DFT results

ωB97X-D3(BJ) predicts that gaseous InBr3(C2H4)⁻ (doublet, in loosely held pieces, anion of: tribromo(ethylene)indium) has a closest In-Br distance of 2.571 Å and a closest In-C distance of 4.059 Å.